| Compound | Space group | Case | Theory | Remark | Direct multiphonon-emission cross section for valence-band hole capture at 300 K, q = -2 [cm²] |
|---|---|---|---|---|---|
| diamond cubic Si | Fd-3m | B on Si's site next to In on Si's site, net spin 1 μB at charge -1 and 0 μB at charge -2 | DD-r2SCAN + one-dimensional multiphonon theory with HSE06 coupling | the pair isn't bound at some charges; from an extrapolated curve; other routes probably dominate; such values missed their lab check badly, and real capture can be far faster | 5.2e-19 |